Relaxed structures from a DFT study of H2 adsorbed on Si-terminated MnP-type RhSi(011) (axes b < a < c) precovered with 15.2 H per nm²

They can include metastable forms and reference structures, such as a clean host or a free molecule. Learned potentials proposed many of the starting structures, and made any amorphous part.

A slab (H26Rh48Si48), relaxed in rev-vdW-DF2 with the first 48 atoms held:
122
Lattice="13.2151 0 0 -5.5688 11.9845 0 0 0 25" pbc="T T F"
Si 12.645 1.027 6
Si 5.431 1.414 6
Si 7.949 4.023 6
Si 0.735 4.41 6
Si 3.253 7.019 6
Si 9.255 7.406 6
Si -1.443 10.016 6
Si 4.559 10.403 6
Rh 10.353 0.718 6.726
Rh 1.421 2.201 6.726
Rh 5.657 3.714 6.726
Rh 9.94 5.197 6.726
Rh 0.961 6.71 6.726
Rh 5.244 8.194 6.726
Rh -3.735 9.707 6.726
Rh 0.548 11.19 6.726
Rh 3.475 0.243 6.992
Rh 7.711 1.756 6.992
Rh -1.221 3.239 6.992
Rh 3.015 4.752 6.992
Rh 7.298 6.235 6.992
Rh -1.681 7.748 6.992
Rh 2.602 9.231 6.992
Rh 6.838 10.744 6.992
Si 3.701 2.543 7.718
Si 9.702 2.93 7.718
Si -0.995 5.539 7.718
Si 5.006 5.926 7.718
Si 7.524 8.535 7.718
Si 0.31 8.922 7.718
Si 2.828 11.531 7.718
Si -4.386 11.918 7.718
Si 0.161 2.173 8.795
Si 6.162 2.559 8.795
Si 8.68 5.169 8.795
Si 1.466 5.556 8.795
Si 3.984 8.165 8.795
Si -3.23 8.552 8.795
Si -0.712 11.161 8.795
Si 5.289 11.548 8.795
Rh 6.848 0.35 9.521
Rh 11.084 1.863 9.521
Rh 2.152 3.346 9.521
Rh 6.388 4.859 9.521
Rh -2.544 6.343 9.521
Rh 1.692 7.856 9.521
Rh 5.975 9.339 9.521
Rh -3.004 10.852 9.521
Rh 4.232 1.391 9.761
Rh 8.434 2.926 9.761
Rh -0.464 4.387 9.76
Rh 3.738 5.922 9.761
Rh 8.055 7.383 9.761
Rh -0.958 8.918 9.76
Rh 3.359 10.379 9.76
Rh 7.561 11.915 9.76
Si 9.102 0.729 10.431
Si 1.958 1.071 10.431
Si 4.406 3.725 10.431
Si 10.477 4.067 10.431
Si -0.289 6.721 10.43
Si 5.781 7.063 10.431
Si 8.229 9.717 10.431
Si 1.085 10.059 10.43
Si 5.573 0.264 11.656
Si 11.541 0.671 11.656
Si 0.877 3.259 11.656
Si 6.845 3.667 11.657
Si 9.396 6.255 11.656
Si 2.15 6.663 11.656
Si 4.7 9.251 11.656
Si -2.547 9.66 11.657
Rh 7.563 1.444 12.263
Rh 11.774 2.973 12.263
Rh 2.867 4.44 12.263
Rh 7.077 5.969 12.263
Rh -1.829 7.436 12.26
Rh 2.381 8.965 12.263
Rh 6.69 10.432 12.262
Rh -2.315 11.961 12.264
Rh 0.586 0.959 12.376
Rh 4.881 2.434 12.377
Rh 9.105 3.955 12.377
Rh 0.185 5.43 12.376
Rh 4.41 6.951 12.377
Rh 8.705 8.427 12.377
Rh -0.286 9.947 12.375
Rh 4.009 11.422 12.376
Si 9.79 1.802 13.289
Si 2.64 2.148 13.289
Si 5.094 4.798 13.289
Si -2.055 5.145 13.289
Si 0.398 7.793 13.287
Si 6.464 8.14 13.289
Si -4.3 10.791 13.288
Si 1.768 11.136 13.289
H 7.405 1.615 13.827
H -1.22 2.903 13.827
H 2.71 4.611 13.827
H 7.299 5.899 13.827
H -1.99 7.602 13.823
H 2.601 8.894 13.827
H 6.532 10.603 13.825
H -2.095 11.893 13.828
H 0.592 1.278 13.941
H 5.168 2.571 13.942
H 9.11 4.273 13.942
H 0.471 5.569 13.942
H 4.414 7.269 13.942
H 8.993 8.565 13.942
H -0.275 10.274 13.939
H 4.296 11.56 13.942
H 9.965 1.706 14.769
H 2.479 2.266 14.769
H 5.269 4.702 14.769
H -2.216 5.265 14.769
H 0.57 7.699 14.768
H 6.303 8.259 14.769
H -4.129 10.697 14.769
H 1.607 11.254 14.769
H -1.759 9.39 15.881
H -1.961 9.147 16.563

A slab (H26Rh48Si48), relaxed in rev-vdW-DF2 with the first 48 atoms held:
122
Lattice="13.2151 0 0 -5.5688 11.9845 0 0 0 25" pbc="T T F"
Si 12.645 1.027 6
Si 5.431 1.414 6
Si 7.949 4.023 6
Si 0.735 4.41 6
Si 3.253 7.019 6
Si 9.255 7.406 6
Si -1.443 10.016 6
Si 4.559 10.403 6
Rh 10.353 0.718 6.726
Rh 1.421 2.201 6.726
Rh 5.657 3.714 6.726
Rh 9.94 5.197 6.726
Rh 0.961 6.71 6.726
Rh 5.244 8.194 6.726
Rh -3.735 9.707 6.726
Rh 0.548 11.19 6.726
Rh 3.475 0.243 6.992
Rh 7.711 1.756 6.992
Rh -1.221 3.239 6.992
Rh 3.015 4.752 6.992
Rh 7.298 6.235 6.992
Rh -1.681 7.748 6.992
Rh 2.602 9.231 6.992
Rh 6.838 10.744 6.992
Si 3.701 2.543 7.718
Si 9.702 2.93 7.718
Si -0.995 5.539 7.718
Si 5.006 5.926 7.718
Si 7.524 8.535 7.718
Si 0.31 8.922 7.718
Si 2.828 11.531 7.718
Si -4.386 11.918 7.718
Si 0.161 2.173 8.795
Si 6.162 2.559 8.795
Si 8.68 5.169 8.795
Si 1.466 5.556 8.795
Si 3.984 8.165 8.795
Si -3.23 8.552 8.795
Si -0.712 11.161 8.795
Si 5.289 11.548 8.795
Rh 6.848 0.35 9.521
Rh 11.084 1.863 9.521
Rh 2.152 3.346 9.521
Rh 6.388 4.859 9.521
Rh -2.544 6.343 9.521
Rh 1.692 7.856 9.521
Rh 5.975 9.339 9.521
Rh -3.004 10.852 9.521
Rh 4.232 1.391 9.76
Rh 8.434 2.926 9.761
Rh -0.464 4.387 9.761
Rh 3.738 5.922 9.76
Rh 8.055 7.383 9.761
Rh -0.958 8.918 9.761
Rh 3.359 10.379 9.76
Rh 7.561 11.914 9.76
Si 9.102 0.729 10.431
Si 1.957 1.071 10.43
Si 4.406 3.725 10.43
Si 10.477 4.067 10.431
Si -0.29 6.721 10.431
Si 5.781 7.063 10.431
Si 8.229 9.717 10.431
Si 1.085 10.059 10.431
Si 5.574 0.263 11.657
Si 11.542 0.671 11.656
Si 0.877 3.259 11.657
Si 6.846 3.667 11.656
Si 9.397 6.255 11.657
Si 2.15 6.663 11.656
Si 4.701 9.251 11.656
Si -2.546 9.658 11.656
Rh 7.563 1.443 12.264
Rh 11.774 2.973 12.263
Rh 2.867 4.439 12.263
Rh 7.078 5.969 12.263
Rh -1.829 7.436 12.264
Rh 2.382 8.965 12.262
Rh 6.691 10.432 12.263
Rh -2.315 11.961 12.259
Rh 0.586 0.958 12.376
Rh 4.882 2.434 12.376
Rh 9.106 3.954 12.377
Rh 0.186 5.43 12.377
Rh 4.41 6.95 12.376
Rh 8.705 8.426 12.377
Rh -0.286 9.947 12.377
Rh 4.009 11.422 12.376
Si 9.791 1.802 13.289
Si 2.641 2.147 13.287
Si 5.094 4.798 13.289
Si -2.055 5.144 13.289
Si 0.399 7.794 13.289
Si 6.464 8.14 13.289
Si -4.297 10.79 13.288
Si 1.769 11.135 13.288
H 7.408 1.615 13.828
H -1.22 2.902 13.827
H 2.71 4.609 13.827
H 7.299 5.898 13.827
H -1.986 7.606 13.827
H 2.603 8.894 13.826
H 6.533 10.603 13.827
H -2.097 11.884 13.823
H 0.592 1.275 13.942
H 5.172 2.579 13.94
H 9.11 4.272 13.942
H 0.473 5.568 13.942
H 4.414 7.269 13.942
H 8.992 8.564 13.942
H -0.283 10.264 13.943
H 4.297 11.562 13.941
H 9.966 1.705 14.769
H 2.483 2.263 14.768
H 5.269 4.702 14.769
H -2.216 5.261 14.769
H 0.574 7.698 14.769
H 6.303 8.258 14.769
H -4.12 10.695 14.769
H 1.612 11.251 14.769
H 4.963 0.767 15.883
H 4.777 0.513 16.566

A slab (H26Rh48Si48), relaxed in rev-vdW-DF2 with the first 48 atoms held:
122
Lattice="13.2151 0 0 -5.5688 11.9845 0 0 0 25" pbc="T T F"
Si 12.645 1.027 6
Si 5.431 1.414 6
Si 7.949 4.023 6
Si 0.735 4.41 6
Si 3.253 7.019 6
Si 9.255 7.406 6
Si -1.443 10.016 6
Si 4.559 10.403 6
Rh 10.353 0.718 6.726
Rh 1.421 2.201 6.726
Rh 5.657 3.714 6.726
Rh 9.94 5.197 6.726
Rh 0.961 6.71 6.726
Rh 5.244 8.194 6.726
Rh -3.735 9.707 6.726
Rh 0.548 11.19 6.726
Rh 3.475 0.243 6.992
Rh 7.711 1.756 6.992
Rh -1.221 3.239 6.992
Rh 3.015 4.752 6.992
Rh 7.298 6.235 6.992
Rh -1.681 7.748 6.992
Rh 2.602 9.231 6.992
Rh 6.838 10.744 6.992
Si 3.701 2.543 7.718
Si 9.702 2.93 7.718
Si -0.995 5.539 7.718
Si 5.006 5.926 7.718
Si 7.524 8.535 7.718
Si 0.31 8.922 7.718
Si 2.828 11.531 7.718
Si -4.386 11.918 7.718
Si 0.161 2.173 8.795
Si 6.162 2.559 8.795
Si 8.68 5.169 8.795
Si 1.466 5.556 8.795
Si 3.984 8.165 8.795
Si -3.23 8.552 8.795
Si -0.712 11.161 8.795
Si 5.289 11.548 8.795
Rh 6.848 0.35 9.521
Rh 11.084 1.863 9.521
Rh 2.152 3.346 9.521
Rh 6.388 4.859 9.521
Rh -2.544 6.343 9.521
Rh 1.692 7.856 9.521
Rh 5.975 9.339 9.521
Rh -3.004 10.852 9.521
Rh 4.232 1.391 9.76
Rh 8.434 2.926 9.761
Rh -0.464 4.387 9.761
Rh 3.738 5.922 9.76
Rh 8.055 7.383 9.761
Rh -0.958 8.918 9.761
Rh 3.359 10.379 9.76
Rh 7.561 11.914 9.76
Si 9.102 0.729 10.431
Si 1.957 1.071 10.43
Si 4.406 3.725 10.43
Si 10.477 4.067 10.431
Si -0.29 6.721 10.431
Si 5.781 7.063 10.431
Si 8.229 9.717 10.431
Si 1.085 10.059 10.431
Si 5.574 0.263 11.657
Si 11.542 0.671 11.656
Si 0.877 3.259 11.656
Si 6.846 3.667 11.656
Si 9.396 6.255 11.657
Si 2.15 6.663 11.656
Si 4.701 9.251 11.656
Si -2.546 9.658 11.656
Rh 7.563 1.443 12.264
Rh 11.774 2.973 12.263
Rh 2.867 4.439 12.263
Rh 7.078 5.969 12.263
Rh -1.829 7.436 12.263
Rh 2.382 8.965 12.262
Rh 6.691 10.432 12.263
Rh -2.315 11.961 12.259
Rh 0.586 0.958 12.376
Rh 4.882 2.434 12.376
Rh 9.106 3.954 12.377
Rh 0.186 5.43 12.377
Rh 4.41 6.95 12.376
Rh 8.705 8.426 12.377
Rh -0.286 9.947 12.377
Rh 4.009 11.422 12.376
Si 9.791 1.802 13.289
Si 2.64 2.147 13.287
Si 5.094 4.798 13.289
Si -2.055 5.144 13.289
Si 0.399 7.794 13.289
Si 6.464 8.14 13.289
Si -4.297 10.79 13.288
Si 1.769 11.135 13.289
H 7.408 1.614 13.828
H -1.22 2.902 13.827
H 2.71 4.609 13.827
H 7.299 5.898 13.827
H -1.985 7.607 13.827
H 2.603 8.894 13.826
H 6.533 10.603 13.827
H -2.098 11.883 13.822
H 0.592 1.275 13.942
H 5.172 2.578 13.94
H 9.11 4.272 13.942
H 0.473 5.568 13.942
H 4.414 7.269 13.942
H 8.992 8.564 13.942
H -0.281 10.266 13.943
H 4.296 11.562 13.941
H 9.966 1.705 14.769
H 2.482 2.263 14.767
H 5.269 4.701 14.769
H -2.216 5.262 14.769
H 0.574 7.699 14.769
H 6.303 8.258 14.769
H -4.12 10.695 14.769
H 1.611 11.251 14.769
H 4.89 0.77 15.904
H 4.682 0.494 16.572

A slab (H26Rh48Si48), relaxed in rev-vdW-DF2 with the first 48 atoms held:
122
Lattice="13.2151 0 0 -5.5688 11.9845 0 0 0 25" pbc="T T F"
Si 12.645 1.027 6
Si 5.431 1.414 6
Si 7.949 4.023 6
Si 0.735 4.41 6
Si 3.253 7.019 6
Si 9.255 7.406 6
Si -1.443 10.016 6
Si 4.559 10.403 6
Rh 10.353 0.718 6.726
Rh 1.421 2.201 6.726
Rh 5.657 3.714 6.726
Rh 9.94 5.197 6.726
Rh 0.961 6.71 6.726
Rh 5.244 8.194 6.726
Rh -3.735 9.707 6.726
Rh 0.548 11.19 6.726
Rh 3.475 0.243 6.992
Rh 7.711 1.756 6.992
Rh -1.221 3.239 6.992
Rh 3.015 4.752 6.992
Rh 7.298 6.235 6.992
Rh -1.681 7.748 6.992
Rh 2.602 9.231 6.992
Rh 6.838 10.744 6.992
Si 3.701 2.543 7.718
Si 9.702 2.93 7.718
Si -0.995 5.539 7.718
Si 5.006 5.926 7.718
Si 7.524 8.535 7.718
Si 0.31 8.922 7.718
Si 2.828 11.531 7.718
Si -4.386 11.918 7.718
Si 0.161 2.173 8.795
Si 6.162 2.559 8.795
Si 8.68 5.169 8.795
Si 1.466 5.556 8.795
Si 3.984 8.165 8.795
Si -3.23 8.552 8.795
Si -0.712 11.161 8.795
Si 5.289 11.548 8.795
Rh 6.848 0.35 9.521
Rh 11.084 1.863 9.521
Rh 2.152 3.346 9.521
Rh 6.388 4.859 9.521
Rh -2.544 6.343 9.521
Rh 1.692 7.856 9.521
Rh 5.975 9.339 9.521
Rh -3.004 10.852 9.521
Rh 4.232 1.391 9.76
Rh 8.434 2.926 9.76
Rh -0.464 4.387 9.761
Rh 3.738 5.922 9.761
Rh 8.055 7.383 9.76
Rh -0.958 8.918 9.761
Rh 3.359 10.379 9.761
Rh 7.561 11.915 9.76
Si 9.102 0.729 10.431
Si 1.958 1.071 10.43
Si 4.406 3.725 10.431
Si 10.477 4.067 10.431
Si -0.29 6.721 10.431
Si 5.781 7.063 10.431
Si 8.23 9.717 10.43
Si 1.085 10.059 10.431
Si 5.573 0.263 11.656
Si 11.541 0.671 11.657
Si 0.877 3.26 11.656
Si 6.845 3.667 11.656
Si 9.396 6.255 11.656
Si 2.149 6.663 11.657
Si 4.7 9.252 11.656
Si -2.546 9.659 11.657
Rh 7.563 1.444 12.262
Rh 11.773 2.973 12.264
Rh 2.867 4.44 12.263
Rh 7.078 5.97 12.263
Rh -1.829 7.436 12.263
Rh 2.382 8.966 12.264
Rh 6.69 10.432 12.26
Rh -2.315 11.962 12.263
Rh 0.587 0.959 12.375
Rh 4.881 2.434 12.376
Rh 9.105 3.955 12.376
Rh 0.185 5.43 12.377
Rh 4.41 6.951 12.377
Rh 8.704 8.426 12.376
Rh -0.286 9.947 12.377
Rh 4.009 11.422 12.377
Si 9.789 1.802 13.288
Si 2.641 2.148 13.289
Si 5.095 4.798 13.289
Si -2.055 5.144 13.289
Si 0.398 7.794 13.289
Si 6.464 8.141 13.289
Si -4.298 10.79 13.287
Si 1.768 11.136 13.289
H 7.405 1.615 13.826
H -1.22 2.905 13.828
H 2.71 4.611 13.827
H 7.299 5.899 13.827
H -1.986 7.607 13.827
H 2.603 8.895 13.827
H 6.53 10.597 13.823
H -2.095 11.89 13.827
H 0.597 1.284 13.939
H 5.169 2.572 13.942
H 9.111 4.274 13.941
H 0.472 5.568 13.942
H 4.414 7.27 13.942
H 8.991 8.566 13.942
H -0.282 10.266 13.942
H 4.295 11.559 13.943
H 9.962 1.708 14.768
H 2.48 2.265 14.769
H 5.269 4.702 14.769
H -2.216 5.262 14.769
H 0.573 7.698 14.769
H 6.303 8.261 14.769
H -4.125 10.695 14.768
H 1.607 11.255 14.769
H 12.193 0.356 15.904
H 12.165 0.061 16.595

A slab (H26Rh48Si48), relaxed in rev-vdW-DF2 with the first 48 atoms held:
122
Lattice="13.2151 0 0 -5.5688 11.9845 0 0 0 25" pbc="T T F"
Si 12.645 1.027 6
Si 5.431 1.414 6
Si 7.949 4.023 6
Si 0.735 4.41 6
Si 3.253 7.019 6
Si 9.255 7.406 6
Si -1.443 10.016 6
Si 4.559 10.403 6
Rh 10.353 0.718 6.726
Rh 1.421 2.201 6.726
Rh 5.657 3.714 6.726
Rh 9.94 5.197 6.726
Rh 0.961 6.71 6.726
Rh 5.244 8.194 6.726
Rh -3.735 9.707 6.726
Rh 0.548 11.19 6.726
Rh 3.475 0.243 6.992
Rh 7.711 1.756 6.992
Rh -1.221 3.239 6.992
Rh 3.015 4.752 6.992
Rh 7.298 6.235 6.992
Rh -1.681 7.748 6.992
Rh 2.602 9.231 6.992
Rh 6.838 10.744 6.992
Si 3.701 2.543 7.718
Si 9.702 2.93 7.718
Si -0.995 5.539 7.718
Si 5.006 5.926 7.718
Si 7.524 8.535 7.718
Si 0.31 8.922 7.718
Si 2.828 11.531 7.718
Si -4.386 11.918 7.718
Si 0.161 2.173 8.795
Si 6.162 2.559 8.795
Si 8.68 5.169 8.795
Si 1.466 5.556 8.795
Si 3.984 8.165 8.795
Si -3.23 8.552 8.795
Si -0.712 11.161 8.795
Si 5.289 11.548 8.795
Rh 6.848 0.35 9.521
Rh 11.084 1.863 9.521
Rh 2.152 3.346 9.521
Rh 6.388 4.859 9.521
Rh -2.544 6.343 9.521
Rh 1.692 7.856 9.521
Rh 5.975 9.339 9.521
Rh -3.004 10.852 9.521
Rh 4.232 1.391 9.761
Rh 8.434 2.926 9.76
Rh -0.464 4.387 9.76
Rh 3.738 5.922 9.76
Rh 8.055 7.383 9.761
Rh -0.958 8.918 9.761
Rh 3.359 10.379 9.76
Rh 7.561 11.915 9.761
Si 9.103 0.728 10.429
Si 1.957 1.071 10.431
Si 4.406 3.725 10.431
Si 10.477 4.067 10.43
Si -0.29 6.721 10.431
Si 5.781 7.063 10.431
Si 8.229 9.717 10.431
Si 1.085 10.059 10.431
Si 5.572 0.263 11.656
Si 11.542 0.671 11.656
Si 0.877 3.259 11.656
Si 6.845 3.667 11.657
Si 9.396 6.256 11.656
Si 2.149 6.664 11.656
Si 4.701 9.252 11.656
Si -2.547 9.659 11.657
Rh 7.563 1.443 12.259
Rh 11.773 2.973 12.263
Rh 2.867 4.44 12.261
Rh 7.077 5.969 12.264
Rh -1.829 7.436 12.264
Rh 2.382 8.966 12.263
Rh 6.69 10.432 12.263
Rh -2.314 11.962 12.263
Rh 0.586 0.959 12.377
Rh 4.882 2.434 12.377
Rh 9.106 3.955 12.375
Rh 0.185 5.43 12.376
Rh 4.409 6.951 12.375
Rh 8.704 8.426 12.377
Rh -0.286 9.947 12.377
Rh 4.008 11.422 12.376
Si 9.79 1.801 13.286
Si 2.641 2.148 13.289
Si 5.092 4.799 13.289
Si -2.055 5.144 13.289
Si 0.399 7.794 13.289
Si 6.464 8.14 13.289
Si -4.298 10.79 13.289
Si 1.768 11.137 13.288
H 7.402 1.61 13.822
H -1.222 2.901 13.827
H 2.71 4.611 13.825
H 7.296 5.9 13.829
H -1.986 7.608 13.827
H 2.603 8.895 13.827
H 6.533 10.603 13.827
H -2.093 11.891 13.827
H 0.591 1.277 13.942
H 5.171 2.576 13.942
H 9.118 4.285 13.938
H 0.473 5.568 13.942
H 4.415 7.271 13.941
H 8.99 8.563 13.943
H -0.282 10.265 13.942
H 4.294 11.561 13.942
H 9.961 1.707 14.767
H 2.48 2.267 14.769
H 5.261 4.706 14.769
H -2.215 5.261 14.77
H 0.574 7.698 14.769
H 6.302 8.258 14.769
H -4.123 10.694 14.769
H 1.607 11.257 14.768
H 7.676 3.35 15.857
H 7.372 3.233 16.535
